Computed values

1. Au₂AgIn (P4/mmm): WC electronic density of states near the Fermi level (within about 0.2 eV) 0.354 states/eV per atom, average Fermi velocity 10.10 10⁵ m/s
2. NbW₄Mo (C2/m): r²SCAN volume 16.1 Å³/atom
3. Ti4N2AsSb (P-6m2): PBEsol elastic stiffness c33 283.1 GPa, elastic stiffness c44 119.6 GPa, Poisson's ratio (Hill) 0.297, longitudinal wave speed c_L in a polycrystal 6.609 km/s, transverse acoustic velocity v_T in polycrystalline form 3.549 km/s, Debye temperature from elastic wave velocities 497.7 K
4. eta-AuSn₄ (Ccce), +0.8% biaxial strain in the (001) plane: r²SCAN (remark: without LO-TO splitting) maximum zone-center phonon frequency (no LO-TO splitting) 133 cm^-1
5. Sc2GeTe4 (C2/m): HSE06 calculated minimum direct band gap 1.174 eV
6. LaTlSSe (P6̄m2), on the lattice of YTlSSe: HSE06 calculated minimum direct band gap 2.597 eV
7. LaNi₂P₂ (I4/mmm), on the lattice of ZrNi2P2: HSE06 calculated energy band gap 0.00 eV
8. Ti₂VMoN₂ (Imm2), -3% uniaxial strain along [001], other dimensions held: PBEsol (remark: without LO-TO splitting) maximum zone-center phonon frequency (no LO-TO splitting) 695 cm^-1
9. Rb₄AuI₃ (Cmmm), at 6 GPa: r²SCAN volume 36.5 Å³/atom
10. ordered Ge₀.₂₅Si₀.₇₅ (P2/m), -1.5% biaxial strain in the (010) plane, other dimensions held: HISS calculated energy band gap 0.90 eV
11. Al3BP3As (Pmm2), -1% biaxial strain in the (001) plane: ωB97X calculated energy band gap 5.81 eV
12. AuRhSe₂ (R3̄m): PET-OMat-S (machine-learned potential) bulk elastic modulus 81 GPa
13. Y₄MoAl₃ (I4/mmm): r²SCAN density ρ 4.772 g/cm³, mean nearest-neighbor separation 3.082 angstrom, cell parameter a 5.082 angstrom, cell parameter along the c axis 14.35 angstrom, mean distance between the yttrium site and the 14 closest atoms 3.317 angstrom
14. TiCuAl₄ (Amm2): PBEsol E_form -0.28 eV/atom
15. O1-NiO2 (P-3m1), +1.5% shear strain between [11-20] and [0001]: r2SCAN+D3(BJ) calculated minimum direct band gap 1.526 eV
16. ordered Hf₀.₂₅Zr₀.₇₅F₂ (R3m): rVV10 lowest zone-center optical phonon frequency (negative if imaginary) 132.2 cm^-1